First-principles data

[HSE06 on r²SCAN geometries] amorphous InGaZnO4 of low density (5.53 g/cm³), In atom (bonded to 5 O and 1 H; to 6 O without the defect; 1.96 Å from the defect) at an O vacancy holding one H (charge +1; as H on metal; the missing O was bonded to 2 In and 1 Zn; nearest metals In at 2.1 Å, In at 2.1 Å, Zn at 2.7 Å, Zn at 3.6 Å and Zn at 3.6 Å) (remark: such values missed their lab check, which had only other elements; a learned potential made the glass): quadrupole coupling constant C_Q of ¹¹⁵In = -123 MHz